Computed values

PBEsol run on cubic TaRuAs in F-43m, No. 216 finished: ΔHf = -0.4 eV per atom
rSCAN run on orthorhombic HfWB₂ in Amm2, No. 38 (remark: doubtful: it includes the strain energy of another functional's geometry) finished: ΔHf = -0.7 eV per atom
BEEF-vdW run on monoclinic Na₂Ti₂O₅ (sodium dititanate) in C2/m, No. 12 (remark: doubtful: it includes the strain energy of another functional's geometry) finished: ΔHf = -2.7 eV per atom; vs experimental value: Na2Ti2O5 (phase not stated): formation enthalpy -2539.7 kJ/mol (298 K)
BEEF-vdW run on Cd7Sn3 in C2/m finished: ΔHf = 0.0 eV per atom
LDA run on Au8OF6 in R-3 (remark: doubtful: it includes the strain energy of another functional's geometry) finished: ΔHf = -0.3 eV per atom
PBEsol run on tetragonal In₄CN₂O in I-42m, No. 121 finished: ΔHf = -0.1 eV per atom
r2SCAN run on Nb3Ir in Pm-3n finished: ΔHf = -0.5 eV per atom
PBEsol run on rhombohedral Mg₂Zn₃S₂Se₃ in R3m, No. 160 finished: ΔHf = -0.9 eV per atom
LDA run on orthorhombic HgZn₅Se₆ in C222, No. 21 (remark: doubtful: it includes the strain energy of another functional's geometry) finished: ΔHf = -0.6 eV per atom
PBEsol run on cubic Zn₂Ge in Fm-3m, No. 225 finished: ΔHf = 0.1 eV per atom
PET-OMat-S (machine-learned potential) run on tetragonal PtAu₃ in P4/mmm, No. 123 finished: ΔHf = 0.0 eV per atom
LDA run on trigonal Ga₂Al₂P₃Bi in P3m1, No. 156 (remark: doubtful: it includes the strain energy of another functional's geometry) finished: ΔHf = -0.3 eV per atom
PET-OMat-S (machine-learned potential) run on trigonal Ni₃AuSn₂ in P-3m1, No. 164 finished: ΔHf = -0.1 eV per atom
PET-MAD-S 1.6 (machine-learned potential) run on rhombohedral KRb₂Cu₃As₂ in R-3m, No. 166 finished: ΔHf = -0.4 eV per atom
r2SCAN+D3(BJ)-ATM run on Ag2O in P42/mnm finished: ΔHf = 0.0 eV per atom; vs experimental value: Ag2O (phase not stated): formation enthalpy -0.107 eV/atom (from decomposition to the elements)
AM05 run on Ti5TaIr2 in P-4m2 (remark: doubtful: it includes the strain energy of another functional's geometry) finished: ΔHf = -0.6 eV per atom
PBEsol run on orthorhombic RhB₂ in Pmmn, No. 59 finished: ΔHf = -0.1 eV per atom
PET-OMat-S (machine-learned potential) run on orthorhombic NbTaW₂Si₂ in Fmm2, No. 42 finished: ΔHf = -0.4 eV per atom
HSE06+D3(BJ) run on ε-indium monoselenide in P-6m2, No. 187 (remark: doubtful: it includes the strain energy of another functional's geometry) finished: ΔHf = -0.6 eV per atom; vs experimental value: InSe (phase not stated): formation enthalpy -28.2 kcal/mol (298 K, combustion calorimetry)
AM05 run on rhombohedral BeMg₄S₃Te₂ in R3m, No. 160 (remark: doubtful: it includes the strain energy of another functional's geometry) finished: ΔHf = -0.9 eV per atom
LDA run on monoclinic aluminum niobate (remark: doubtful: it includes the strain energy of another functional's geometry) finished: ΔHf = -3.2 eV per atom
r2SCAN run on tetragonal MgLaRhGe₂ in I-4m2, No. 119 finished: ΔHf = -0.8 eV per atom
PBEsol run on monoclinic La₄Ga₂Si₅Ge in C2, No. 5 finished: ΔHf = -0.8 eV per atom
PBEsol+D3(BJ) run on monoclinic InAlSSe in Pm, No. 6 (remark: doubtful: it includes the strain energy of another functional's geometry) finished: ΔHf = -0.6 eV per atom
PBEsol run on cubic K₂HgSe in Fm-3m, No. 225 finished: ΔHf = -0.8 eV per atom
revTPSS run on monoclinic Zn₆S₃TeSe₂ in C2, No. 5 (remark: doubtful: it includes the strain energy of another functional's geometry) finished: ΔHf = -0.6 eV per atom
PBEsol run on BeZn4S4Te in R3m finished: ΔHf = -0.7 eV per atom
LDA run on tetragonal MgCu₂Ga in P4/mmm, No. 123 finished: ΔHf = -0.1 eV per atom
r2SCAN+SOC run on rhombohedral Na₂ZnSnCl₆ in R3, No. 146 finished: ΔHf = -1.5 eV per atom
r2SCAN run on hexagonal LaPd₃Au₂ in P6/mmm, No. 191 finished: ΔHf = -0.7 eV per atom
vdW-DF2 run on rhombohedral CdTlF₆ in R-3, No. 148 (remark: doubtful: it includes the strain energy of another functional's geometry) finished: ΔHf = -1.7 eV per atom
r2SCAN run on Na7NbO6 in R3 finished: ΔHf = -1.9 eV per atom